Calculated properties

Calculations on one impact of a neutral 50 eV Ar atom on initially bare Si(100), with buckled dimers (p(2×2)), after adding 13.5 F per nm² (incident along the normal, on a line that passes 1.99 Å from F 0.9 Å above the top and 1.23 Å from F 0.2 Å below the top, slab at 0 K) with r²SCAN molecular dynamics (remark: one trajectory, not a mean) yield a total kinetic energy of the atoms remaining at the end of the 700 fs trajectory of 7.59 eV, a potential-energy increase ΔE_p in the final frame, at 700 fs of 13.84 eV and a cumulative energy removed by heat-bath damping at the end of the run (t = 700 fs) of 27.54 eV.
With r²SCAN molecular dynamics, we obtain for one impact of a neutral 25 eV Ar atom on Cl-terminated Ge(100)-(2×1) (one Cl per dimer atom) (incident along the normal, on a line that passes 0.90 Å from Cl 2.0 Å above the top and 0.65 Å from Ge at the top, slab at 0 K) (remark: one trajectory, not a mean) a total kinetic energy of the atoms remaining at the end of the 534 fs trajectory of 7.07 eV, a potential-energy increase ΔE_p in the final frame, at 534 fs of 8.32 eV and a cumulative energy removed by heat-bath damping at the end of the run (t = 534 fs) of 7.55 eV.
Calculations on one impact of a neutral 5 eV O atom on reconstructed F-terminated amorphous SiO₂ (incident along the normal, on a line that passes 0.56 Å from F 1.4 Å below the top and 0.92 Å from Si 2.3 Å below the top, slab at 0 K) with r²SCAN molecular dynamics (remark: the total energy wasn't well conserved; one trajectory, not a mean; a learned potential made the glass) yield a total kinetic energy of the atoms remaining at the end of the 283 fs trajectory of 2.02 eV, a potential-energy increase ΔE_p in the final frame, at 283 fs of 1.83 eV and a cumulative energy removed by heat-bath damping at the end of the run (t = 283 fs) of 1.38 eV.
Calculations on one impact of a neutral 25 eV Ar atom on self-supported h-BN sheet one atomic layer thick (incident along the normal, aimed at a point 0.1 Å from the highest B atom, on a line that passes 0.10 Å from B at the top and 1.38 Å from N at the top, slab at 0 K) with r²SCAN molecular dynamics (remark: one trajectory, not a mean) yield a total kinetic energy of the atoms remaining at the end of the 194 fs trajectory of 10.55 eV, a potential-energy increase ΔE_p in the final frame, at 194 fs of 11.78 eV and a cumulative energy removed by heat-bath damping at the end of the run (t = 194 fs) of 1.87 eV.
Calculations on one impact of a neutral 25 eV Ar atom on hydroxylated monoclinic HfO2(-111), with 2.3 terminal OH, 2.3 bridging OH and 2.3 H2O per nm² (incident along the normal, on a line that passes 1.16 Å from H 0.2 Å above the top and 1.18 Å from O 0.3 Å below the top, slab at 0 K) with r²SCAN molecular dynamics (remark: the total energy wasn't well conserved; one trajectory, not a mean) yield a total kinetic energy of the atoms remaining at the end of the 477 fs trajectory of 5.13 eV, a potential-energy increase ΔE_p in the final frame, at 477 fs of 6.88 eV and a cumulative energy removed by heat-bath damping at the end of the run (t = 477 fs) of 7.23 eV.